DFT results

Calculations on the band of the O-H stretch of hydrogen-bonded OH bonded to Hf and Si (one mode per cell) at the reacting site before the step O-HfCl3* + Me2NNH2 → O-HfCl2(NHNMe2)* + HCl (earlier: HfCl4 binds at O-H and loses Cl as HCl) on low-cristobalite SiO2(101) (single-silanol coverage: 4.9 nm⁻²) (supercell cross-section 1.6 nm²) with PBEsol yield a mean length of the stretching bonds of 0.998 Å.